formula	symmetry	system	theory	remark	¹⁷⁷Hf isotropic hyperfine parameter a_iso [MHz]	dipolar ¹⁷⁷Hf hyperfine coupling constant T (A∥ = a_iso + 2T) [MHz]
orthorhombic HfO2 (hafnium oxide)	Pca2_1, no. 29	oxygen divacancy (V_O–V_O), charge -1, spin 1/2, on the O site with 4 Hf at a mean 2.18 Å and the O site with 4 Hf at a mean 2.18 Å, about C1 symmetry, nucleus: Hf with 6 O at 2.06 to 2.22 Å, 3.4 Å from the atom with the most spin	DD-PBE0 on HSE06 geometries	hardly checked against measurements for such a metal; this charge is never the stable one; the electron may be partly the host's own; the orbital term is left out, and may be large; the isotropic part lacks core polarization	-14.4	1.48
HfZrO4	Pc	vacancy of O next to a vacancy of Zr, polar orthorhombic phase, Hf and Zr in alternate (001) planes, charge -3, spin 1/2, on the O site with 1 Hf and 2 Zr at a mean 2.11 Å, about C1 symmetry, nucleus: Hf with 6 O at 2.02 to 2.22 Å, 3.53 Å from the atom with the most spin	HSE06	the isotropic part lacks core polarization	192	9.78